## orthorhombic Cl2 F1 Ti1 (space group Immm)
r²SCAN+U+rVV10 results
m_e*: 2.20 m_e

## orthorhombic Al2 W1 (space group Cmcm)
DFT (r2SCAN) results
Drude plasma frequency: 2.25 eV
Fermi velocity v_F (rms): 3.38 ×10⁵ m/s
ρ·λ: 36.0 ×10⁻¹⁶ Ω m²
lowest Drude plasma frequency: 1.81 eV
maximum Drude plasma frequency: 2.46 eV
ρ × λ (best axis): 30.3 ×10⁻¹⁶ Ω m²